Simulation summary

| compound | space group | system | functional | remark | result |
|---|---|---|---|---|---|
| Mo2C | Pbcn | V migration by the vacancy mechanism, on Mo's site, paired with a vacancy of Mo, axes a < c < b | DFT (r2SCAN) | a structure wasn't relaxed in its final electronic state | Bader charge on V in the most stable configuration 1.19 e; magnetic moment of V in the lowest-energy state 0 μB; relaxation volume Ω$_{rel}$ of the lowest-energy state -6.5 Å³; nearest vanadium-carbon separation in the lowest-energy state 2.03 Å |
| amorphous ZrO$_2$ sandwiched between TiN(001) electrodes with 5.2 additional O atoms/nm² | - | O atom (bonded to 1 Ti at 1.97 Å and 2 Zr at 2.09 to 2.10 Å; 0.4 Å from the defect's centre; 2.0 Å into the amorphous ZrO2 from the electrode's outer plane) at an O vacancy (2.0 Å into the amorphous ZrO2 from the electrode's outer plane) in a stack | PBEsol ΔSCF on r²SCAN geometries | atoms' shifts narrowly missed their lab check; one small model of the interface; includes a wider rearrangement of the stack; atoms move off their sites; the defect has rebonded away from its first site; the oxide's binding energies are probably too high | Fermi-level-referenced O 1s binding energy (calibrated with one measured line) 530.48 eV |
| otherwise hydrogen-terminated Ge(001) 2x1 surface | - | reaction Si2H6(g) → SiH3* + SiH3* (dissociative adsorption; SiH3 goes to the Ge atom and SiH3 to the B atom) at the two atoms of one dimer (bare Ge and bare B), 2.56 nm² surface cell | r²SCAN+rVV10 | its electronic state is in doubt | Si–Ge distance for the bond formed in the reaction, in the product 2.38 Å; Si–B distance for the bond formed in the reaction, in the product 2.00 Å |
| amorphous Si4O5N2 | - | reaction Si-N + HBr → Si-Br + H-N of one molecule with one Si-N bond, at one 1.73 Å bond picked as typical, with the attacked Si bonded to 2 O and 2 N, and the leaving N to 3 Si at angles of 123° and 125° to the bond | r²SCAN+rVV10 | a learned potential made the glass; rough, as the saddle's unstable mode wasn't resolved; the attacked bond doesn't fully break | ZPE correction to the barrier measured from the separated reactants (free gas and empty glass) 0.04 eV |
| bare WC(0001), ending in W | - | ordered monolayer of the amine C12H27N (R-NH2 → RNH2*, R = dodecyl), 4.55 molecules per nm², 1 per cell | BEEF-vdW on rev-vdW-DF2 geometries | this kind of calculation missed its lab check; such changes were mostly too negative | change in work function after coating (Δφ) -2.76 eV |
| monoclinic ZrO$_2$ | P2$_1$/c | Sr$_{\mathrm{Zr}}$-Si$_{\mathrm{Zr}}$, charge -2, atom: Si with 4 O at 1.61 to 1.69 Å, part of the defect | PBEsol ΔSCF on r²SCAN geometries | such values missed their lab check; the frozen core may make Si's shifts 10 to 20% too large | Si 2p core-level shift with respect to Si_Zr in the 0 charge state -0.64 eV |
| TaN | P$\bar{6}$2m | Sc$_{\mathrm{Ta}}$, most stable of the symmetry-inequivalent sites, chemical-potential limits from the pure elements or the onset of spontaneous vacancies, other compounds neglected | optB86b-vdW on r²SCAN geometries | not checked against measurements; may not be converged with the cell's size | Sc impurity formation energy in the Ta-rich limit, referenced to bulk Sc -1.96 eV; Sc impurity formation energy in the N-rich limit, referenced to bulk Sc -4.64 eV |
| Sc/Mo co-substituted HfO$_2$ (monoclinic, P21/c) with cation fractions of 6.25% and 3.12%, respectively | - | zero stress, one Hf$_{29}$Sc$_2$MoO$_{64}$ special quasirandom structure (SQS) | HSE06 on r²SCAN+rVV10 geometries | not checked against measurements | theoretical energy band gap (counting any defect levels) 2.99 eV |
| amorphous In-Ga-Zn oxide (In:Ga:Zn = 1:3:6) | - | O atom (bonded to 1 In, 1 Ga and 2 Zn; 3.54 Å from the defect) at an O vacancy holding one H (charge -1; as H on metal; the missing O was bonded to 1 In, 1 Ga and 2 Zn; nearest metals Zn at 1.5 Å, Ga at 1.7 Å, Zn at 2.0 Å, In at 2.6 Å and Ga at 3.5 Å) | HSE06 on r²SCAN geometries | such values missed their lab check; a learned potential made the glass; metals trap two of the electrons, and in HSE06 such forms are almost never as stable as charge +1 | C_Q (e²qQ/h) of ¹⁷O 3.11 MHz |
| bare Ir(111) substrate | - | ordered monolayer of the carboxylic acid C12H24O3 (R-COOH → RCOO* + ½ H2, R = 11-hydroxyundecyl), 5.24 molecules/nm², 1 per cell | BEEF-vdW on rev-vdW-DF2 geometries | not checked against measurements; a thicker slab probably binds a little more strongly | SAM formation energy per molecule vs the unfunctionalized surface and gas-phase precursor (negative if exothermic) -0.98 eV |
| Cu(hfac)(cod)* → Cu(cyclo[CCH$_2$CH$_2$CHCHCH$_2$CH$_2$CH])(hfac)* + H* on the Al-terminated θ-CuAl$_2$(001) surface with 1.6 CH$_3$CH(CH$_2$)CH$_3$ nm⁻² preadsorbed | - | 1.83 nm² cell, cod: 1,5-cyclooctadiene, hfac: hexafluoroacetylacetonate | harmonic transition-state theory on optB88-vdW//rev-vdW-DF2 | the same calculation in rev-vdW-DF2 missed its lab check on clean surfaces' barriers; the layer has a lower arrangement that the search missed; the barrier may be too high, as the path starts above the reactants' lowest state; the barrier may be too low, as DFT didn't follow the whole path; may be too fast, as any rise to the separated fragments isn't counted | log10 of the reactive sticking probability at 300 °C, assuming no blocking by the layer 0.0 |
| fluorinated monoclinic HfO2(001), with 7.6 bridging F per nm² | - | 1.05 nm² cell | HSE06//r²SCAN+rVV10 | - | E$_{VBM}$ − E$_{vac}$ for the upper half of the slab -8.87 eV; CBM of the slab's upper half vs. vacuum -2.90 eV |
| 2H-MoSe$_2$ (P63/mmc) substitutionally doped with oxygen to 3.2×10²⁰ cm⁻³ (1% of the selenium sites) | - | layered crystal in bulk form, neutral dopant superlattice, r2SCAN+rVV10 cell parameters of the undoped host, SOC excluded | LAK on r²SCAN+rVV10 geometries | the same calculation in HSE06 missed its lab check | theoretical energy gap change due to doping, between the band edges of host character -0.005 eV |
| the gas-phase protolysis MoO2(acac)2 + HCl → MoO2(acac)Cl + Hacac | - | Hacac: acetylacetone (enol), acac: acetylacetonate | transition-state theory with Eckart tunneling on r²SCAN-D4//ωB97X-D3(BJ) | the same calculation in ωB97M-V missed its lab check on rates | log₁₀ of the rate coefficient in cm³ molecule⁻¹ s⁻¹ at 100 °C in the high-pressure limit -18.5; log₁₀ of the rate coefficient in cm³ molecule⁻¹ s⁻¹ at 200 °C in the high-pressure limit -17.4; log₁₀ of the rate coefficient in cm³ molecule⁻¹ s⁻¹ at 300 °C in the high-pressure limit -16.6; log₁₀ of the rate coefficient in cm³ molecule⁻¹ s⁻¹ at 400 °C in the high-pressure limit -16.1 |
| alpha-Ge | - | F$_{\mathrm{i}}$-V$_{\mathrm{Ge}}$, at the measured lattice, charge -3, atom: F with 1 Ge at 1.79 Å, part of the defect | PBEsol ΔSCF on r²SCAN geometries | such values missed their lab check, which had only other elements; one k-point can split like atoms by about 0.3 eV | F 1s XPS chemical shift vs. interstitial F (q = -1) 1.42 eV |
| gas-phase protonolysis of the hfac ligand of Ir(hfac)(CO)$_2$ by N$_2$H$_4$, forming Ir(NH$_2$NH)(CO)$_2$ and Hhfac | - | Hhfac: hexafluoroacetylacetone (enol), hfac: hexafluoroacetylacetonate | transition-state theory with Eckart tunneling on r²SCAN-D4//ωB97X-D3(BJ) | the same calculation in ωB97M-V missed its lab check on rates | log₁₀ of the rate coefficient in cm³ molecule⁻¹ s⁻¹ at 100 °C in the high-pressure limit -21.0; log₁₀ of the rate coefficient in cm³ molecule⁻¹ s⁻¹ at 200 °C in the high-pressure limit -19.7; log₁₀ of the rate coefficient in cm³ molecule⁻¹ s⁻¹ at 300 °C in the high-pressure limit -18.9; log₁₀ of the rate coefficient in cm³ molecule⁻¹ s⁻¹ at 400 °C in the high-pressure limit -18.3 |
| β-Ga$_2$O$_3$ | - | Sn$_{\mathrm{Ga}}$-C$_{\mathrm{O}}$, charge +1, on the O site with 3 Ga at 1.84 to 1.94 Å and the Ga site with 6 O at 1.94 to 2.07 Å, atom: C with 1 O at 1.58 Å, 2 Ga at 1.94 Å and 1 Sn at 2.09 Å, part of the defect | r²SCAN ΔSCF | such values missed their lab check | initial-state component of the C 1s XPS chemical shift, referenced to the carbon interstitial in the +4 charge state -6.68 eV |
| Ni | Fm$\bar{3}$m | Ta_Ni at the 1/2⟨110⟩ edge dislocation, b = 1/2⟨110⟩, line direction ⟨112⟩, slip plane (111), defect spacing of 8.7 Å along the line | r²SCAN on RPBE geometries | this method missed its lab check | segregation energy to the dislocation, sign chosen so that positive means attraction 0.59 eV |
| extra O atom at an interstitial site near the amorphous HfO$_2$/amorphous In$_2$O$_3$ interface | - | site 2.3 Å deep on the a-In$_2$O$_3$ side of interface 2, coordination 1 In + 1 O for q = +2, 3 In for q = -2, E$_F$ at the a-In$_2$O$_3$ VBM, chemical potential from molecular O$_2$ | DFT (r2SCAN) | one site in one model; not converged with the cell's size; not checked against measurements | ΔH$_f$ (q = +1) 0.46 eV |
| NbAl$_3$ | I4/mmm | D0₂₂, shear (110)/[1$\bar{1}$0], all other stress components relaxed | RPBE | past the first instability in r2SCAN | shear component of the Cauchy stress at an imposed shear strain of 19.1% 10.8 GPa; shear component of the Cauchy stress at an imposed shear strain of 21% 10.5 GPa; shear component of the Cauchy stress at an imposed shear strain of 24.5% 8.77 GPa |
| LiNbO$_3$ | R3c | (10$\bar{1}$1)-oriented surface, stepped LiNbO$_3$-type slab (16.9 Å thick, 5.50 × 9.11 Å cell, 94° between cell vectors), one of its two surfaces, O at 0.10 Å depth below the top atom | DFT (r2SCAN) | may depend on the slab's thickness; the slab may have begun to change phase, so it may depend on the thickness | Bader effective charge Q -1.20 e; shortest O-Nb interatomic distance 1.804 Å |
| initially bare 4H-SiC(11-20), after adsorbing 7.5 Cl per nm² | - | 1.07 nm² cell | HSE06//r²SCAN+rVV10 | r2SCAN+rVV10 missed its lab check on level shifts | E$_{VBM}$ − E$_{vac}$ for the upper half of the slab -7.10 eV; CBM of the slab's upper half vs. vacuum -4.99 eV |
| m-HfO$_2$(001) on a-SiO$_2$ | - | O atom (bonded to 2 Si at 1.63 Å with an angle of 135°; 4.0 Å from the defect's centre; 4.5 Å into the amorphous SiO2 from the other interface) at interstitial H (charge +1; 6.7 Å into the amorphous SiO2 from the interface) in a stack | HSE06 ΔSCF | atoms' shifts narrowly missed their lab check; one small model of the interface; includes this model's interface dipole | O 1s BE shift vs. the mean BE inside defect-free m-HfO$_2$ 2.73 eV |
| parallel AbC BcA-stacked bilayer CaCl$_2$ (CdI$_2$-type) | - | bottom-up stacking notation, uppercase anions | HSE06 on r²SCAN+rVV10 geometries | not checked against measurements | theoretical energy band gap 7.08 eV |
| BCl$_3$ on fluorine-treated MgO(111), bridging F density 13.1 nm⁻² | - | adsorbed without dissociation, 1.09/nm² | r²SCAN+rVV10 | - | adsorbate net charge from Bader analysis 0.02 e; E$_{vac}$(after adsorption) − E$_{vac}$(before adsorption) 0.00 eV |
| aqueous conversion of [Sn(C2HO4)(H2O)3]⁺ (roughly square pyramidal, singlet, ligand bound by 2 carboxyl O, protonated at carboxyl O) to [Sn(C2HO4)(H2O)2]⁺ (seesaw, singlet, ligand bound by 2 carboxyl O, protonated at carboxyl O) | - | balanced by liquid water; ligand, in any protonation state: oxalate | ωB97M-V/SMD//B3LYP-D4 with no outer waters | not checked against measurements | standard Gibbs free energy change at 25 °C -4.1 kJ/mol |
| Rh | Fm$\bar{3}$m | Ti_Rh–Ti_Rh defect pair, 108-site supercell, pair separation 2.89 Å, lattice-site separation 2.69 Å, 4 common host neighbors | DFT (r2SCAN) | this method missed its lab check on indium's pairs in Cu and Ag; the interaction reaches far, so further shells and periodic images may matter | binding energy of the complex (positive if association is favoured) -0.390 eV |
| Si-O bond rupture in the Si(CH$_2$CH$_2$CF$_3$)(OH)$_2$-OSiH$_3$ model cluster by H$_3$PO$_4$-assisted water attack in aqueous solution, representing a low-k film or a silane monolayer | - | explicit solvation by 3 further H2O, 1 mol dm⁻³ etchant, associative mechanism as an alternative to the lowest route found | LC-ωPBE-D3(BJ)/SMD//B3LYP-D4 | this method missed its lab check | Δ‡G at 25 °C (greatest increase from the reactants or any preceding local minimum) 99.7 kJ/mol |
| Si | Fd-3m | interstitial V at the 90° Shockley partial, Burgers vector 1/6⟨112⟩, line along ⟨110⟩, glide plane (111), core structure: glide set, with the double-period reconstruction, one defect per 15.4 Å of line | DFT (r2SCAN) | - | nearest-neighbor distance of V in bulk, q = +1 2.47 Å; q_Löwdin(V), bulk, defect charge +1 0.61 e; Hirshfeld magnetic moment of V in the bulk in charge state +1 2.41 μB |
| bare Mo(110) | - | N atom (in C4H12N2Ti; bonded to 2 C and Ti, and to Mo of the surface) of the adsorbed product of the step Ti(NMe2)3* → Ti(NMe2)2* + NMe2* (earlier: Ti(NMe2)4 dissociates at its bond to NMe2), coverage 0.89 per nm² | r²SCAN ΔSCF on r²SCAN+rVV10 geometries | not checked against measurements; the product may have lower forms | N 1s binding energy shift with respect to N bound to 2 C and one Ti in gas-phase TDMAT (work function of the adsorbate-free surface added) 0.33 eV; initial-state part of the N 1s shift (relative to N bonded to 2 C and Ti in gaseous Ti(NMe2)4, after adding the adsorbate-free surface's work function) 2.39 eV; final-state (screening) part of the N 1s shift (relative to N bonded to 2 C and Ti in gaseous Ti(NMe2)4, after adding the adsorbate-free surface's work function) -2.06 eV |
| pre-reaction complex of the gas-phase protolysis Sc(OH)Br$_2$ + H$_2$O → Sc(OH)$_2$Br + HBr | - | spin multiplicity 1 | ωB97X-D3(BJ) | - | length of the Sc–Br bond that is cleaved in the reaction 2.48 Å; Mayer bond order of the Sc–Br bond broken in the reaction 0.93; length of the H–O bond that is cleaved in the reaction 0.97 Å; Mayer bond order of the H–O bond broken in the reaction 0.94; Sc–O separation for the bond created by the reaction 2.21 Å; Mayer bond index of the Sc-O bond that the reaction creates 0.36 |
| reaction Ni(tmeda)Cl* + Al(CH3)2Cl2* → Ni(tmeda)(CH3)Cl* + Al(CH3)Cl2* on Al-terminated NiAl(100) | - | tmeda: tetramethylethylenediamine | optB88-vdW//rev-vdW-DF2 | this method puts whole depositions too far uphill; a bond is so stretched that an adsorbate may be little more than its pieces | reaction energy relative to isolated adsorbed species, without coadsorbate interactions 0.35 eV |